{"formula": "hydroxylated MgO(111) at a bridging OH density of 13.1 nm⁻²", "case": "reaction O-H* + MgCp2 → O-Mg(C5H5)* + CpH (first ligand exchange), 0.91 nm² slab cell", "xc": "r2SCAN+rVV10", "d(Mg-O) of the new bond, product [angstrom]": 1.89}